Task: estimate the unimolecular rate theory on r²SCAN-D4//PBE0-D3(BJ) result for gaseous dmbd (10 Pa in 100 Pa of N2, dmbd: 2,3-dimethylbutadiene) (remark: the same calculation in ωB97M-V missed its lab check on main-group rates; faster routes may be missing).
Answer: log10 of an upper bound on the total one-step unimolecular decomposition rate in s⁻¹ at 100 °C -27.7, log10 of an upper bound on the total one-step unimolecular decomposition rate in s⁻¹ at 200 °C -17.6, log10 of an upper bound on the total one-step unimolecular decomposition rate in s⁻¹ at 300 °C -11.0, log10 of an upper bound on the total one-step unimolecular decomposition rate in s⁻¹ at 400 °C -6.3 and temperature at which the maximum estimate of the total one-step unimolecular dissociation rate reaches 0.01 s⁻¹ 530 °C

Q: What does DD-PBE0 on HSE06 geometries give for arsenic at the zinc position (As_{Zn}) in B4 ZnO (charge +2, spin 1/2, about C3v symmetry, nucleus: Zn with 4 O at 1.96 to 1.99 Å, 5.63 Å from the atom with the most spin, mean of 3 alike) (remark: this charge is never the stable one; the isotropic part lacks core polarization)?
A: The isotropic hyperfine coupling constant of ⁶⁷Zn is 0.79 MHz and the ⁶⁷Zn anisotropic hyperfine constant b (A∥ = a + 2b) is 0.07 MHz.

Task: estimate the harmonic transition-state theory on rev-vdW-DF2 result for the reaction CoCl2* + B* → CoCl* + BCl* on Co(0001) (remark: this method missed its lab check on barriers; the saddle is only one stage's, and another may be higher; a lower path, on which other bonds change too, may exist; DFT didn't follow the whole path).
Answer: log10 of the forward rate constant in s⁻¹ at 200 °C, per site at unit coverages 8.2, log10 of the forward rate constant in s⁻¹ at 300 °C, per site at unit coverages 8.9, log10 of the forward rate constant in s⁻¹ at 400 °C, per site at unit coverages 9.4 and log10 k_b (s⁻¹ per site, unit coverages) at 300 °C 6.6

Task: estimate the HSE06 on r²SCAN geometries result for an In atom (neighbours O at 2.01, 2.03, 2.11 and 2.11 Å; nearest metal Zn at 3.20 Å; 2.57 Å from the defect) at an O vacancy (charge +2; the missing O was bonded to 2 In and 1 Zn; nearest metals Zn at 2.0 Å, In at 2.4 Å, In at 2.6 Å, In at 3.1 Å and Zn at 3.1 Å) in amorphous In-Ga-Zn oxide (In:Ga:Zn = 4:2:3) (remark: such values missed their lab check, which had only other elements; a learned potential made the glass).
Answer: ¹¹⁵In quadrupole coupling C_Q (eQV_zz/h) 345 MHz and electric-field-gradient (EFG) asymmetry η 0.42

Q: What does DFT (r2SCAN) give for borosilicate glass with four B for every 15 Si, containing one interstitial Co atom (0 charge state, average over supercells) (remark: the glass is a bond-switching model)?
A: The Bader atomic charge of Co at the migration starting point is 0.72 e, the net spin moment at the initial site of the migration path is 2 μ_B, the Co nearest-neighbor distance before migration is 1.79 Å and the strain energy of the glass in the initial state of migration is 5.91 eV.

Task: estimate the r²SCAN ΔSCF result for the vacancy-fluorine pair (V_{C}–F_{C}) in 4H-SiC (4H polytype, charge +3, on the C site with 4 Si at 1.89 Å and the C site with 4 Si at 1.88 to 1.90 Å, atom: F with 3 Si at 1.83 to 2.28 Å, part of the defect) (remark: such values missed their lab check, which had only other elements).
Answer: ΔE_B(F 1s) relative to F_C (q = +1) 0.80 eV, initial-state term of ΔE_B(F 1s) (reference: F on the C site, defect charge +1) 1.17 eV and final-state screening term in ΔE_B(F 1s) relative to F_C(q = +1) -0.37 eV

Q: What does RPBE//r²SCAN+rVV10 give for the reaction Cl* + H* → HCl(g) (recombinative desorption) at the two atoms of one dimer (Si-Cl and Si-H) on otherwise H-covered Si (001)-2×1 surface with +1.5% in-plane lattice strain (slab model with a 2.44 nm² lateral cell) (remark: r2SCAN+rVV10 missed its lab check on barriers; a bare dimer is flat rather than buckled in some state; no saddle was found; on this stretched face a flat dimer may be lower)?
A: The activation energy E_a is 2.52 eV.

Q: What does transition-state theory on ωB97M-V//r²SCAN+rVV10 give for MoOF4 adsorbed on non-crystalline Al2O3 with 7.2 surface OH groups per square nanometer (1.11 nm² of surface per supercell) (remark: not checked against measurements; one patch of a glass that a learned potential made; the reference surface relaxed to a lower form; the slab has a lower form)?
A: The Arrhenius parameter E_a of molecular desorption at 250 °C is 1.93 eV, the lg(k_des/s⁻¹), molecular desorption, T = 150 °C is -5.5, the lg(k_des/s⁻¹), molecular desorption, T = 250 °C is -1.0, the lg(k_des/s⁻¹), molecular desorption, T = 350 °C is 1.9 and the lg(k_des/s⁻¹), molecular desorption, T = 450 °C is 4.0.

Task: estimate the DFT (r2SCAN) result for an O atom (neighbours Zn at 1.95 Å (which has 4 O), Zn at 1.95 Å (4 O), In at 2.16 Å (5 O), In at 2.29 Å (4 O); 4.57 Å from the defect) at an O vacancy holding one H (charge 0; as H on metal; the missing O was bonded to 1 In, 1 Ga and 1 Zn; nearest metals Zn at 1.9 Å, In at 2.3 Å, Ga at 3.2 Å, In at 3.7 Å and In at 3.8 Å) in low-density a-InGaZnO4 (ρ = 5.24 g/cm³) (remark: not checked against measurements; a learned potential made the glass; it may ionize in a larger cell; this form is never the stable one in HSE06).
Answer: contact hyperfine parameter for O-17 -97.0 MHz, ¹⁷O hyperfine tensor eigenvalue closest to zero -95.0 MHz, intermediate-magnitude principal value of the ¹⁷O hyperfine tensor -96.0 MHz and ¹⁷O hyperfine principal value (largest in magnitude) -99.0 MHz

Q: What does RPBE//rev-vdW-DF2 give for the surface reaction SiCl2OC(CH3)(CHC(CH3)(O))(ads) → acac(ads) + SiCl2(ads) on NiSi2(111) with Si termination (acac: acetylacetonate)?
A: The activation energy (E_a) relative to the adsorbed reactant state is 1.27 eV.

Q: What does transition-state theory on r²SCAN+rVV10 give for the reaction Hf(NMe2)4 → Hf(NMe2)3* + NMe2* (Hf(NMe2)4 = tetrakis(dimethylamido)hafnium) at a full inhibitor layer of aniline (bound by aniline → C6H6N* + H*; 4.5 per nm²) on bare C54-TiSi2(001) slab (1.57 nm² surface unit cell, gas-phase pressure of 10 Pa) (remark: not checked against measurements; from a constrained structure, not a true saddle; other bonds change too; the final products' energy is unknown; the slab has a lower form; with estimated vibrations)?
A: The log10 of the net rate per site in s⁻¹ at 150 °C, for this reaction in the absence of competing ones is -56.7, the log10 of the net rate per site in s⁻¹ at 250 °C, for this reaction in the absence of competing ones is -47.3 and the log10 of the net rate per site in s⁻¹ at 350 °C, for this reaction in the absence of competing ones is -40.8.

Task: estimate the optB88-vdW//r²SCAN+rVV10 result for the reaction O-[C6H11]* + MoCl5 → O-MoCl4* + [C6H11]Cl at a full inhibitor layer of 3-hexyne (bound by hexyne + H* → C6H11*; 2.7 per nm²) on a-MoO3 surface (4.1 OH nm⁻²) representing the native oxide of molybdenum (1.46 nm² of surface per supercell) (remark: not checked against measurements; one patch of a glass that a learned potential made).
Answer: adsorbed-product state energy with respect to the isolated reactants -0.59 eV and overall energy change of reaction from isolated reactants to isolated products 0.25 eV

Q: What does transition-state theory on optB88-vdW//r²SCAN+rVV10 give for the reaction W(CO)6 → W(CO)5* + CO* on W (110), bare (1.13 nm² surface unit cell, gas-phase pressure of 10 Pa) (remark: r2SCAN+rVV10 missed its lab check on sticking probabilities; a lower path may exist; other bonds change too; the adsorbed molecule has a nearly broken bond)?
A: The Arrhenius activation energy of the surface reaction starting from the adsorbed state at 250 °C is 0.18 eV and the log10 of the rate constant from the adsorbed state in s⁻¹ at 250 °C is 10.4.

Q: What does PW6B95-D3(BJ)//ωB97X-D3(BJ) give for the gas-phase ligand exchange CuCl + AlH(CH3)2 → CuH + Al(CH3)2Cl (remark: not checked against measurements)?
A: The 298 K reaction enthalpy is -53.3 kJ mol⁻¹.

Task: estimate the rev-vdW-DF2 result for the decomposition of surface-bound HCHO to surface-bound HCO and hydrogen adatom on Mo(321) (remark: this method missed its lab check).
Answer: activation energy (E_a) relative to the adsorbed reactant state 0.49 eV and apparent activation barrier, referenced to the gas-phase reactant -2.03 eV

Task: estimate the ωB97M-V//ωB97X-D3(BJ) result for the gas-phase dissociation Bi(OtBu)3⁺ → Bi(OtBu)2 + OtBu⁺ (rearranged) (remark: not checked against measurements).
Answer: reaction energy for dissociation at 0 K 0.40 eV